amorphous SiO2 with 4.1 OH per nm², reaction PhCOOH → C7H5O2* + H* (by O-H scission, opening one of the surface's Si-O bonds; PhCOOH = benzoic acid), 1.45 nm² cell
functional: r2SCAN+rVV10
remark: one patch of a glass that a learned potential made; the slab has a lower form
d$_{TS}$(H–O) of the bond formed in the reaction: 1.52 Å
d$_{TS}$(O–Si) of the bond formed in the reaction: 1.98 Å
d$_{TS}$(O–H) of the bond cleaved in the reaction: 1.02 Å
d$_{TS}$(O–Si) of the bond cleaved in the reaction: 1.74 Å
TS imaginary frequency (lower bound): 74 1/cm